{"compound": "AlN(10-10) surface terminated by one NH₂ per top-layer Al and one H per top-layer N", "system": "reaction N-AlMe(OiPr)* + H → N-AlMe* + iPrOH (ligand's removal by a hydrogen atom; following N-H* + AlMe2(OiPr) → N-AlMe(OiPr)* + CH4; the grafted Al is bonded to one N and one NH2 of the surface), 0.93 nm² cell", "method": "transition-state theory on rev-vdW-DF2//r2SCAN+rVV10", "remark": "not checked against measurements; the products lie above the transition state", "log10 of the rate of crossing the barrier in s⁻¹ (from the gas at 1 Torr, per free site, 100 °C)": 1.4, "log10 of the rate of crossing the barrier in s⁻¹ (from the gas at 1 Torr, per free site, 200 °C)": 2.1, "log10 of the rate of crossing the barrier in s⁻¹ (from the gas at 1 Torr, per free site, 300 °C)": 2.5, "log10 of the rate of crossing the barrier in s⁻¹ (from the gas at 1 Torr, per free site, 400 °C)": 2.8, "log10 of the rate constant of crossing the barrier in s⁻¹ (from the adsorbed state, 100 °C)": 5.5, "log10 of the rate constant of crossing the barrier in s⁻¹ (from the adsorbed state, 200 °C)": 7.1}